Simulation summary

Crystal & Space group & System & Functional & Result \\
\hline
KNaMn2O4 & Pmmn & - & r2SCAN+rVV10 & mean atomic volume 11.8 Å³/atom \\
MnMo2O7 & P63/m & - & r2SCAN+U & maximum local magnetic moment 4.19 μB; saturation magnetization 0.00 T; energy by which FM order is favored over the best competing order -3 meV per magnetic atom \\
PrAcI$_{6}$ & P$\bar{6}$ & - & PBEsol, Reuss's bound at 300 K & Reuss-averaged bulk modulus at 300 K (PBEsol) 21 GPa \\
LiBC$_{2}$O$_{6}$ & C222$_{1}$ & - & r2SCAN & enthalpy of formation -1.84 eV/atom \\
cubic magnesium antimonide & - & - & r2SCAN+rVV10 & computed smallest valence-to-conduction band separation at the same k-point 1.56 eV \\
Sr$_{2}$PdGe$_{2}$O$_{7}$ & C2/c & compare: mixture & RPBE & V$_{0}$ (RPBE) 17.09 Å³/atom; RPBE formation energy -1.833 eV/atom \\
Tl2ThF6 & P-62m & gap: HSE06 & the Bethe-Salpeter equation (on r2SCAN's bands) & E$_{b}$^BSE (lowest singlet exciton) 0.747 eV; energy of the first bright exciton relative to the lowest singlet exciton 0.000 meV; total oscillator strength density of the lowest-lying bright exciton 2.81 per nm³; oscillator strength of the first bright exciton along its strongest polarization direction 8.4 per nm³; singlet–triplet exchange splitting of the lowest exciton 594.2 meV \\
CsSr2Cl5 & Imm2 & - & r2SCAN+rVV10 & centroid of the occupied Cs p-projected density of states -5.93 eV; offset of the lower chlorine p-band edge above the upper cesium p-band edge 3.82 eV \\
ReP$_{2}$H$_{8}$Br$_{6}$ & Fm$\bar{3}$m & - & r2SCAN+rVV10 & mean atomic volume 18.7 Å³/atom \\
NaVWO$_{6}$ & P3 & compare: mixture & PBE against the same mixture & energy above the competing phase assemblage with the Perdew-Burke-Ernzerhof functional 54 meV/atom \\
AuGa2Te4 & I4/m & - & r2SCAN & net magnetic moment μ 0.00 μB per atom \\
FeNiPd & Imm2 & - & r2SCAN & net magnetic moment μ 1.37 μB per atom \\